bond-breaking step CH3CH2I* → C2H5* + I* on iodine-precovered iridium (111), 4.8 I nm⁻², slab area 1.03 × 10⁻¹⁴ cm² per cell | r²SCAN+rVV10//rev-vdW-DF2 (remark: the same calculation in rev-vdW-DF2 missed its lab check on clean surfaces' barriers; further bonds break past the saddle) | transition-state energy relative to the adsorbed reactant: 0.34 eV | activation barrier for the back reaction starting from separately adsorbed products: 1.08 eV | ΔE_TS relative to the clean surface (gas-phase reference for both): 0.77 eV
the reaction MoO2(acac)2* → MoO2(acac)* + acac* on Mo(110) precovered with 24.0 B per nm², 1.75 nm² cell, acac: acetylacetonate | rev-vdW-DF2 (remark: this method missed its lab check on clean surfaces' barriers; a ligand has nearly left the adsorbed molecule; the search may have missed a lower arrangement of the layer; the saddle is mainly another motion than the bond's breaking) | transition-state energy relative to the adsorbed reactant: 1.21 eV
loss of one H atom from adsorbed CH3C(C)C(C)CH3 to the Al/Ru-terminated RuAl(110) surface, leaving CH3C(C)C(C)CH2* and H* | r²SCAN+rVV10//rev-vdW-DF2 (remark: the same calculation in rev-vdW-DF2 missed its lab check; the slab's lower magnetic state isn't used) | transition-state energy relative to the adsorbed reactant: 0.87 eV
reaction Al(CH3CH(CH2)CH3)3* → Al(CH3CH(CH2)CH3)2* + CH3CH(CH2)CH3* on Al-terminated θ-CuAl2(001) precovered with 2.7 (Cp) per nm², slab area 1.83 × 10⁻¹⁴ cm² per cell | r²SCAN+rVV10//rev-vdW-DF2 (remark: the same calculation in rev-vdW-DF2 missed its lab check on clean surfaces' barriers; the barrier may be too high, as the path starts above the reactants' lowest state; a lower path, on which other bonds change too, may exist) | transition-state energy relative to the adsorbed reactant: 1.66 eV | saddle-point energy with respect to the gaseous reactant: 0.32 eV
the reaction Sc(Me-amd)Cp2* → ScCp2* + Me-amd* on Al/Sc-terminated Al3Sc(111) precovered with 2.0 Me-amd per nm², 2.03 nm² cell, Me-amd: N,N'-dimethylacetamidinate | optB88-vdW//rev-vdW-DF2 (remark: the same calculation in rev-vdW-DF2 missed its lab check on clean surfaces' barriers) | transition-state energy relative to the adsorbed reactant: 2.52 eV | saddle-point energy with respect to the gaseous reactant: 1.41 eV
SiH3N(CH3)2* → SiH2N(CH3)2* + H* step on CsCl-type RuSi(110) with Ru/Si termination and a tmm precoverage of 2.1 nm⁻², 0.97 nm² cell, tmm: trimethylenemethane | optB88-vdW//rev-vdW-DF2 (remark: the same calculation in rev-vdW-DF2 missed its lab check on clean surfaces' barriers; an adsorbed state may be short-lived; it may split as it lands) | transition-state energy relative to the adsorbed reactant: 0.32 eV
loss of one Cl atom from adsorbed SiClF to the Co/Si-terminated CoSi2(110) surface, leaving SiF* and Cl* | optB88-vdW//rev-vdW-DF2 (remark: the same calculation in rev-vdW-DF2 missed its lab check) | transition-state energy relative to the adsorbed reactant: 0.48 eV
dissociation step *CHCHCHCHCCH → *CHCHCHCH + *CHC on the (100) facet of HfN terminated by both Hf and N | r²SCAN+rVV10//rev-vdW-DF2 (remark: the same calculation in rev-vdW-DF2 missed its lab check; a much lower path may exist) | transition-state energy relative to the adsorbed reactant: 1.24 eV